DFT results

[r2SCAN on HSE06 geometries] monoclinic O2Zr, defect pair of a fluorine-on-oxygen substitution and a niobium-on-zirconium substitution, charge +1, spin 1/2, on the O site with 3 Zr at a mean 2.09 Å, about C1 symmetry, nucleus: Zr with 7 O at 2.05 to 2.29 Å, 3.37 Å from the atom with the most spin (remark: hardly checked against measurements for such a metal; the isotropic part lacks core polarization; in a test radical the isotropic part was over 25% off the all-electron value): anisotropic component (A∥ − A_iso)/2 of the ⁹¹Zr hyperfine tensor = -0.56 MHz